{"compound": "tetragonal ScHfCo₂", "space_group": "P4/mmm, no. 123", "system": "67% unlike-species pairs, P4/mmm ordering", "method": "PBE", "volume [Å³ per atom]": 15.6}